Calculated properties

the gas-phase dissociative ionization e⁻ + AlMe(OAc) → AlMe⁺ + OAc + 2 e⁻ by CCSD(T)//ωB97X-D3(BJ) (remark: not checked against measurements) → reaction threshold energy from thermochemistry at 0 K 12.08 eV
gas-phase dissociative electron attachment e⁻ + AsH2(OtBu) → AsH2⁻ + OtBu by ωB97M-V//ωB97X-D3(BJ) (remark: not checked against measurements) → reaction threshold energy from thermochemistry at 0 K 1.58 eV
gas-phase dissociative ionization e⁻ + WF5(NEt2) → WF4(NEt2)⁺ + F + 2 e⁻ by ωB97M-V//ωB97X-D3(BJ) (remark: not checked against measurements) → reaction threshold energy from thermochemistry at 0 K 12.05 eV
gas-phase dissociative electron attachment e⁻ + ZnCpMe → ZnCp + CH3⁻ by PBE0-D3(BJ)//ωB97X-D3(BJ) (remark: not checked against measurements) → reaction threshold energy from thermochemistry at 0 K 3.04 eV
gas-phase ion-pair formation e⁻ + Rh(MeCp)(CO) → Rh(MeCp)⁻ + CO⁺ + e⁻ by B2GP-PLYP-D3(BJ)//ωB97X-D3(BJ) (remark: not checked against measurements; a ground state's spin is unsure) → reaction threshold energy from thermochemistry at 0 K 15.83 eV
the gas-phase dissociative ionization e⁻ + WOF → WF + O⁺ + 2 e⁻ by PBE0-D3(BJ)//ωB97X-D3(BJ) (remark: not checked against measurements) → reaction threshold energy from thermochemistry at 0 K 21.36 eV
gas-phase ion-pair formation e⁻ + GeMe3Br → GeMe2Br⁺ + CH3⁻ + e⁻ by CCSD(T)//ωB97X-D3(BJ) (remark: not checked against measurements) → reaction threshold energy from thermochemistry at 0 K 10.26 eV
the gas-phase dissociative ionization e⁻ + YCl3(PH3) → YCl3 + PH3⁺ + 2 e⁻ by ωB97M-V//ωB97X-D3(BJ) (remark: not checked against measurements) → reaction threshold energy from thermochemistry at 0 K 10.65 eV
the gas-phase dissociative ionization e⁻ + CH2FCH=CH2 → CH2FCHCH + H⁺ + 2 e⁻, parent molecule: 3-fluoropropene by B2GP-PLYP-D3(BJ)//ωB97X-D3(BJ) (remark: this method's mean absolute error is over its lab check's limit) → reaction threshold energy from thermochemistry at 0 K 18.27 eV
gas-phase dissociative ionization e⁻ + SiBr(OMe) → Si(OMe) + Br⁺ + 2 e⁻ by B2GP-PLYP-D3(BJ)//ωB97X-D3(BJ) (remark: not checked against measurements) → reaction threshold energy from thermochemistry at 0 K 15.58 eV
the gas-phase ion-pair formation e⁻ + YH → Y⁺ + H⁻ + e⁻ by CCSD(T)//ωB97X-D3(BJ) (remark: not checked against measurements; a ground state's spin is unsure) → reaction threshold energy from thermochemistry at 0 K 8.24 eV
gas-phase ion-pair formation e⁻ + CF2=CFCH=CH2 → CH2CHCCF2⁺ + F⁻ + e⁻, parent molecule: 1,1,2-trifluoro-1,3-butadiene by B2GP-PLYP-D3(BJ)//ωB97X-D3(BJ) (remark: not checked against measurements) → reaction threshold energy from thermochemistry at 0 K 9.93 eV
gas-phase dissociative electron attachment e⁻ + GaCl2(NEtMe) → GaCl2 + NEtMe⁻ by PBE0-D3(BJ)//ωB97X-D3(BJ) (remark: not checked against measurements) → reaction threshold energy from thermochemistry at 0 K 2.49 eV
the gas-phase dissociative electron attachment e⁻ + SnH2Br → SnH2 + Br⁻ by B2GP-PLYP-D3(BJ)//ωB97X-D3(BJ) (remark: not checked against measurements) → reaction threshold energy from thermochemistry at 0 K -0.93 eV
the gas-phase dissociative electron attachment e⁻ + CrBr3 → CrBr2⁻ + Br by PBE0-D3(BJ)//ωB97X-D3(BJ) (remark: not checked against measurements) → reaction threshold energy from thermochemistry at 0 K -0.45 eV
gas-phase dissociative ionization e⁻ + MeNO2 → NO2⁺ + CH3 + 2 e⁻, parent molecule: nitromethane by ωB97M-V//ωB97X-D3(BJ) → reaction threshold energy from thermochemistry at 0 K 12.23 eV
gas-phase NCO⁺ formation via e⁻ + Si(NCO)₂ → Si(NCO) + NCO⁺ + 2e⁻ by r²SCAN-D4//ωB97X-D3(BJ) (remark: not checked against measurements) → reaction threshold energy from thermochemistry at 0 K 16.34 eV
the gas-phase dissociative ionization e⁻ + GeHI → GeH + I⁺ + 2 e⁻ by PBE0-D3(BJ)//ωB97X-D3(BJ) (remark: not checked against measurements) → reaction threshold energy from thermochemistry at 0 K 13.24 eV
gas-phase electron-impact dissociative ionization ZrCl₃ + e⁻ → Cl⁺ + ZrCl₂ + 2e⁻ by B2GP-PLYP-D3(BJ)//ωB97X-D3(BJ) (remark: not checked against measurements) → reaction threshold energy from thermochemistry at 0 K 18.17 eV
gas-phase dissociative ionization e⁻ + TiCl3(NHtBu) → TiCl3⁺ + NHtBu + 2 e⁻ by PBE0-D3(BJ)//ωB97X-D3(BJ) (remark: not checked against measurements) → reaction threshold energy from thermochemistry at 0 K 12.23 eV
gas-phase electron-impact dissociative ionization WCl₅(OH) + e⁻ → Cl⁺ + WCl₄(OH) + 2e⁻ by r²SCAN-D4//ωB97X-D3(BJ) (remark: not checked against measurements) → reaction threshold energy from thermochemistry at 0 K 15.46 eV
dissociative electron capture by gaseous GaHBr₂ to give GaHBr + Br⁻ by r²SCAN-D4//ωB97X-D3(BJ) (remark: not checked against measurements) → reaction threshold energy from thermochemistry at 0 K 0.38 eV
the gas-phase dissociative electron attachment e⁻ + AlH2(SiH3) → AlH2 + SiH3⁻ by B2GP-PLYP-D3(BJ)//ωB97X-D3(BJ) (remark: not checked against measurements) → reaction threshold energy from thermochemistry at 0 K 1.68 eV
the gas-phase dissociative ionization e⁻ + MgCp2 → MgCp⁺ + Cp + 2 e⁻ by PBE0-D3(BJ)//ωB97X-D3(BJ) (remark: not checked against measurements) → reaction threshold energy from thermochemistry at 0 K 9.95 eV